According to HSE06 + one-dimensional multiphonon theory, Ti on C's site in C (space group Fd-3m) (net spin 1 μB at charge +1 and 0 μB at charge 0) (remark: such values missed their lab check badly, and real capture can be far faster) has a direct multiphonon-emission cross section for valence-band hole capture at room temperature, q = 0 of 5.3e-15 cm², a direct multiphonon-emission cross section for valence-band hole capture at 150 K, q = 0 of 7.4e-15 cm², a direct multiphonon-emission cross section for valence-band hole capture at 450 K, q = 0 of 4.5e-15 cm², a nonradiative hole capture coefficient at room temperature, direct multiphonon emission, for a centre initially in charge state 0 of 8e-08 cm³/s and an E$_a$(σ$_p$) near 300 K, q = 0 before capture of -0.01 eV. According to DD-r2SCAN + one-dimensional multiphonon theory with HSE06 coupling, the V$_{Ga}$-Al$_{Ga}$ associate in gallium nitride (spin magnetic moments of 2 and 1 μB in charge states -1 and -2, respectively) (remark: from an extrapolated curve; other routes probably dominate; such values missed their lab check badly, and real capture can be far faster) has a direct multiphonon-emission cross section for valence-band hole capture at room temperature, q = -2 of 1.8e-22 cm². At the DD-r2SCAN + one-dimensional multiphonon theory with HSE06 coupling level, the V$_{O}$-La$_{Al}$ associate in α-aluminum oxide (spin magnetic moments of 1 and 0 μB in charge states +3 and +2, respectively) (remark: the repulsion is overstated; such values missed their lab check badly, and real capture can be far faster) shows a direct multiphonon-emission cross section for valence-band hole capture at room temperature, q = +2 of 6.6e-21 cm². At the HISS + one-dimensional multiphonon theory with HSE06 coupling level, interstitial Ta in β-Si3N4 (space group P63/m) (net spin 2 μB at charge +3 and 3 μB at charge +2) (remark: the repulsion is overstated; such values missed their lab check badly, and real capture can be far faster) shows a direct multiphonon-emission cross section for valence-band hole capture at room temperature, q = +2 of 5.9e-24 cm². According to HSE06 + one-dimensional multiphonon theory, Ag$_{Mg}$ in magnesium oxide (spin magnetic moments of 2 and 1 μB in charge states +1 and 0, respectively) (remark: other routes probably dominate; depends on where the coupling is taken; such values missed their lab check badly, and real capture can be far faster) has a direct multiphonon-emission cross section for valence-band hole capture at room temperature, q = 0 of 1.6e-19 cm², a direct multiphonon-emission cross section for valence-band hole capture at 150 K, q = 0 of 1.9e-19 cm², a direct multiphonon-emission cross section for valence-band hole capture at 450 K, q = 0 of 1.6e-19 cm², a nonradiative hole capture coefficient at room temperature, direct multiphonon emission, for a centre initially in charge state 0 of 1.2e-12 cm³/s and an E$_a$(σ$_p$) near 300 K, q = 0 before capture of 0.00 eV. At the HSE06 + one-dimensional multiphonon theory level, the V$_{As}$-O$_{As}$ associate in gallium arsenide (net magnetization 1 μB (q = +1), 0 μB (q = 0), metastable geometry for q = +1) (remark: one charge is never the lowest (negative U); one vibration describes it poorly; from an extrapolated curve; such values missed their lab check badly, and real capture can be far faster) shows a direct multiphonon-emission cross section for valence-band hole capture at room temperature, q = 0 of 8e-15 cm², a direct multiphonon-emission cross section for valence-band hole capture at 150 K, q = 0 of 1.2e-14 cm², a direct multiphonon-emission cross section for valence-band hole capture at 450 K, q = 0 of 5.9e-15 cm², a nonradiative hole capture coefficient at room temperature, direct multiphonon emission, for a centre initially in charge state 0 of 1.2e-07 cm³/s and an E$_a$(σ$_p$) near 300 K, q = 0 before capture of -0.02 eV. According to DD-r2SCAN + one-dimensional multiphonon theory with HSE06 coupling, a vacancy of Al next to a vacancy of N in wurtzite AlN (space group P63mc) (net spin 1 μB at charge +1 and 0 μB at charge 0, in a metastable form at charge 0) (remark: from an extrapolated curve; such values missed their lab check badly, and real capture can be far faster) has a direct multiphonon-emission cross section for valence-band hole capture at room temperature, q = 0 of 1.5e-20 cm². According to DD-r2SCAN + one-dimensional multiphonon theory with HSE06 coupling, the V$_{O}$-Na$_{Zn}$ associate in zinc oxide (spin magnetic moments of 1 and 0 μB in charge states 0 and -1, respectively) (remark: one charge is never the lowest (negative U); from an extrapolated curve; other routes probably dominate; such values missed their lab check badly, and real capture can be far faster) has a direct multiphonon-emission cross section for valence-band hole capture at room temperature, q = -1 of 1.9e-20 cm². At the r2SCAN + one-dimensional multiphonon theory with HSE06 coupling level, the W$_{Hf}$-Si$_{Hf}$ associate in baddeleyite-type hafnia (net magnetization 1 μB (q = +1), 2 μB (q = 0), metastable geometry for q = 0) (remark: other routes probably dominate; near or past the s-wave limit, so it only shows fast capture; such values missed their lab check badly, and real capture can be far faster) shows a direct multiphonon electron capture cross-section at room temperature, charge state +1 of 3.9e-14 cm². At the DD-r2SCAN + one-dimensional multiphonon theory with HSE06 coupling level, the F$_{i}$-Pt$_{Si}$ associate in silicon (net magnetization 1 μB (q = 0), 0 μB (q = -1), metastable geometry for q = -1) (remark: from an extrapolated curve; such values missed their lab check badly, and real capture can be far faster) shows a direct multiphonon electron capture cross-section at room temperature, charge state 0 of 1.7e-15 cm². According to DD-r2SCAN + one-dimensional multiphonon theory with HSE06 coupling, Mn$_{Ti}$ in anatase (titanium dioxide) (spin magnetic moments of 3 and 4 μB in charge states 0 and -1, respectively) (remark: the host also self-traps holes; other routes probably dominate; such values missed their lab check badly, and real capture can be far faster) has a direct multiphonon-emission cross section for valence-band hole capture at room temperature, q = -1 of 1e-20 cm². According to DD-r2SCAN + one-dimensional multiphonon theory with HSE06 coupling, the V$_{O}$-Mg$_{In}$ associate in c-indium(III) oxide (In site with O coordination number 6 and average bond distance 2.19 Å, supercell moment 1 μB for charge +2, 0 μB for charge +1, metastable atomic arrangement for charge +1) (remark: the host also self-traps holes; from an extrapolated curve; the repulsion is overstated; such values missed their lab check badly, and real capture can be far faster) has a direct multiphonon-emission cross section for valence-band hole capture at room temperature, q = +1 of 1.7e-20 cm². According to DD-r2SCAN + one-dimensional multiphonon theory with HSE06 coupling, V$_{Sc}$ in cubic scandia (Sc site with O coordination number 6 and average bond distance 2.12 Å, supercell moment 0 μB for charge -1, 1 μB for charge -2, metastable atomic arrangement for charge -2) (remark: one charge is never the lowest (negative U); a lower electronic state was found; the carrier changes its orbital on the way; one vibration describes it poorly; other routes probably dominate; such values missed their lab check badly, and real capture can be far faster) has a direct multiphonon-emission cross section for valence-band hole capture at room temperature, q = -2 of 2e-15 cm². At the HISS + one-dimensional multiphonon theory with HSE06 coupling level, N$_{O}$ in rutile germania (net magnetization 0 μB (q = +5), 1 μB (q = +4), metastable geometry for q = +5) (remark: it has rearranged away from the named sites; the same atoms are lower as another defect; an unsure charge correction; from an extrapolated curve; other routes probably dominate; such values missed their lab check badly, and real capture can be far faster) shows a direct multiphonon electron capture cross-section at room temperature, charge state +5 of 1.9e-24 cm². At the DD-r2SCAN + one-dimensional multiphonon theory with HSE06 coupling level, the C$_{Ge}$-Bi$_{Ge}$ associate in germanium (spin magnetic moments of 1 and 0 μB in charge states 0 and -1, respectively) (remark: from an extrapolated curve; other routes probably dominate; such values missed their lab check badly, and real capture can be far faster) shows a direct multiphonon-emission cross section for valence-band hole capture at room temperature, q = -1 of 2.8e-18 cm². At the r2SCAN + one-dimensional multiphonon theory with HSE06 coupling level, Mg on Ga's site next to a vacancy of Ga in β-Ga2O3 (space group C2/m) (on the Ga site with 4 O neighbours at a mean 1.84 Å and the Ga site with 6 O neighbours at a mean 2.00 Å, net spin 2 μB at charge -2 and 1 μB at charge -3, in a metastable form at charge -3) (remark: the pair isn't bound at some charges; its two charges lie on unlike sites; such values missed their lab check badly, and real capture can be far faster) shows a direct multiphonon electron capture cross-section at room temperature, charge state -2 of 2.9e-19 cm².